First-principles data

Compound; Space group; Case; Method; Remark; Result; expt.
Fe₃TiY₂Ge₄; C222, No. 21; -; PBEsol+DMFT; -; "maximum long-time d-shell magnetic moment in the paramagnetic phase 1.718 μ_B; largest instantaneous d-shell magnetic moment 2.250 μ_B"; -
ZnSnSe₂; P3m1, No. 156; -; r2SCAN+D3(BJ); -; "G_VRH 14.67 GPa; VRH-averaged elastic modulus E 37.74 GPa; stiffness matrix element C11 79.04 GPa; stiffness matrix element C12 33.62 GPa; stiffness matrix element C13 13.18 GPa"; -
AlIrTiCa; P4/nmm, No. 129; (110) biaxial strain, ε∥ = -1.5%, ε⊥ = 0; HSE06; doubtful: the average over energy may be far from the value at the Fermi level itself, and can even change the other way; DOS within ~0.2 eV of EF 0.078 states/eV per atom; -
Pd2Ge; P63/mmc; -; PBEsol; -; DOS within ~0.2 eV of EF 0.511 states/eV per atom; -
SnAu₃; I4/mmm, No. 139; -; r2SCAN+rVV10; -; "reflectance (589 nm) 75.86 %; refractive index at 589 nm 2.017; Im(ñ) at 589 nm 4.931; refractive index at 193 nm 1.289; Im(ñ) at 193 nm 1.834"; -
Zn₂Mg₂Se₃Te; P3m1, No. 156; -; PBEsol; -; lowest q = 0 optical phonon frequency ν_opt (minus sign if imaginary) 31.85 cm^-1; -
In₃BP₄; R3m, No. 160; -; PET-MAD-S 1.6 (machine-learned potential); -; volume per atom 22 A^3/atom; -
Ag2SnS2Te; Cmc21; +1.5% uniaxial strain along [100], other dimensions held; r²SCAN; -; calculated electronic band gap 0.5 eV; -
KInTe; Cmcm; -; r²SCAN; -; volume per atom 37 A^3/atom; -
V₂LiNaSe₃S; C2/m, No. 12; -; r²SCAN; -; electron band mass 0.90 m_e; -
B20 chromium monogermanide; P2₁3, No. 198; +0.75% uniaxial deformation along [111]; PBEsol; -; "DOS within ~0.2 eV of EF 0.973 states/eV per atom; spin polarisation near the Fermi level 29.23 %; highest spin magnetic moment among all atomic sites 0.790 μ_B; strain energy 0.576 meV per atom; stress along the uniaxial loading direction (positive for tension) 1.892 GPa"; -
Hg₂Mn₂SeTe₃; P3m1, No. 156; -; MACE-MPA-0 (machine-learned potential); -; formation energy per atom -0.2 eV/atom; -
Al₂PtCo; P2₁, No. 4; +1.5% uniaxial deformation along [100], cell otherwise fixed; HSE06; -; calculated electronic band gap 0.0 eV; -
MnCaF₆; P312, No. 149; -; PET-OMat-S+D3(BJ) (machine-learned potential); -; volume per atom 14 A^3/atom; -
ZrTeSe₄; C2/m, No. 12; +3% (100) biaxial strain; HSE06+D3; -; calculated electronic band gap 0.9 eV; -
Ir₂MnTa; Pmmm, No. 47; P = 2 GPa; PBEsol; not the ground state; net magnetic moment μ 0.0 μB/atom; -
Ga₂Al₂S₅Se; C2, No. 5; +0.75% (001) biaxial strain; PBEsol; -; volume per atom 18 A^3/atom; -
CsCl-type GaRu; -; -1.5% (001) biaxial strain; r²SCAN; -; "calculated density 10.65 g/cm^3; ⟨dNN⟩ 2.587 angstrom; shortest Ga–X distance (X in the first shell) 2.587 angstrom; d_max from Ga to its first coordination shell 2.587 angstrom; out-of-plane strain normal to (001) 1.660 %"; -
PdHCl₆; C2/m, No. 12; -; r2SCAN+D3(BJ); -; formation energy per atom -0.4 eV/atom; -
Bi₂FeCaO₆; R3, No. 146; -; r²SCAN; -; "lattice parameter a 5.683 angstrom; c 14.17 angstrom; calculated density 7.666 g/cm^3; ⟨dNN⟩ 2.021 angstrom"; -
Au₇PtHf; Imm2, No. 44; -; PBEsol; without LO-TO splitting; top zone-centre optical mode 146 cm^-1; -
C₄H₅BrN₂O; P1̄, No. 2; -; PET-MAD-S 1.6+D3(BJ) (machine-learned potential); -; lowest q = 0 optical phonon frequency ν_opt (minus sign if imaginary) 40.63 cm^-1; -
TiAg; Pm-3m; -; r2SCAN-L; -; net magnetic moment μ 0.6 μB/atom; -
α-lithium nitride; -; -; PET-OMAD-S (machine-learned potential); -; formation energy per atom -0.4 eV/atom; formation enthalpy -165 kJ/mol (298 K)